Calculated properties

r2SCAN run on Ge(111)–Y5Ge3 interface finished: interfacial energy = -0.0456 J/m^2
r2SCAN+rVV10 run on tetragonal SnO2(110) on tetragonal MnF2(110) finished: work of separation = 2.02 J/m^2, smallest cross-interface atomic separation = 2.03 Å, interface dipole = 0.515 eV
r2SCAN+rVV10 with HSE06 band edges run on tetragonal SnO2(100) covered by tetragonal Ta3B2(100), coincidence cell 2 (remark: this method failed a lab check: a barrier's change between two metals on one substrate) finished: n-type Schottky barrier = -0.218 eV, p-type Schottky barrier = 3.07 eV
r2SCAN+rVV10 run on hexagonal Pt2B(0001) on hexagonal WSe2(0001) (remark: this method failed a lab check: work of separation) finished: work of separation = 0.750 J/m^2
r2SCAN+rVV10 with HSE06 band edges run on cubic GaN(110) on top of zinc-blende BN(110) finished: VBO (film − the substrate) = -0.625 eV, CBO (film − the substrate) = -3.41 eV
r2SCAN+rVV10 run on Pnma LaFeO3(110) on P3221 SiO2(10-10) finished: smallest cross-interface atomic separation = 1.61 Å
r2SCAN+rVV10 run on film of Ni(001) on MgGa2O4(001) (spinel type) finished: equilibrium interfacial distance d_0 = 2.07 Å
r2SCAN+rVV10 run on Cu3Au-type NbIr3(110) on cubic ZnS(110) (remark: this method failed a lab check: work of separation) finished: work of separation = 2.50 J/m^2
r2SCAN+rVV10 run on orthorhombic CaSnO3(001) on tetragonal SnO2(100) finished: work of separation = 2.22 J/m^2, smallest cross-interface atomic separation = 2.03 Å, interface dipole = -2.11 eV
HSE06 run on HfLi2O3 (space group C2/c) finished: calculated smallest valence-to-conduction band separation at the same k-point = 6.10 eV, calculated E_g (with SOC) = 5.99 eV
r2SCAN+rVV10 run on cubic ZnS(110) on SiC(110) (F-43m) finished: work of separation = 1.63 J/m^2, smallest cross-interface atomic separation = 1.87 Å, interface dipole = -0.427 eV
r2SCAN+rVV10 run on cubic SrF2(110) on cubic KCl(100) finished: work of separation = 0.320 J/m^2, smallest cross-interface atomic separation = 2.72 Å, interface dipole = -0.440 eV
r2SCAN+rVV10 run on CuAu-I-type MnPt(101) on orthorhombic ZnSiN2(010) finished: smallest cross-interface atomic separation = 1.96 Å, interface dipole = 0.0943 eV
r2SCAN+rVV10 run on Fm-3m CaO(100) on F-43m GaN(110) finished: work of separation = 0.877 J/m^2, smallest cross-interface atomic separation = 1.96 Å, interface dipole = -1.97 eV
r2SCAN+rVV10 run on cubic SrO(100) on ferroelectric orthorhombic HfO2(100) finished: work of separation = 1.42 J/m^2, smallest cross-interface atomic separation = 2.14 Å, interface dipole = -3.17 eV
r2SCAN+rVV10 run on tetragonal TiSb2(110) on monoclinic SrSiO3(10-1) finished: smallest cross-interface atomic separation = 1.89 Å, interface dipole = 1.35 eV